DFT results

Calculations on the B(Si)-Feᵢ associate in Si-I (charge +1, spin 2, about Cs symmetry, nucleus: Si with 1 B at 2.14 Å, 3 Si at 2.37 to 2.45 Å and 1 Fe at 2.64 Å, 2.64 Å from the atom with the most spin) with PBEsol on HSE06 geometries yield a Voronoi spin population of the atom of 0.026 electrons.

With PBEsol on HSE06 geometries, we obtain for the Vac(C)-Vac(Si) associate in 4H-SiC (4H polytype, charge -3, spin 1/2, on the hexagonal site of C and the quasi-cubic site of Si, about Cs symmetry, nucleus: Si with 4 C at 1.88 Å, 3.06 Å from the atom with the most spin, mean of 2 alike) a Voronoi spin population of the atom of 0.020 electrons.